First-principles data

* TaMoSTe3 (P3m1): LDA+SOC density of states N(E) averaged over approximately E_F ± 0.2 eV 0.552 states/eV per atom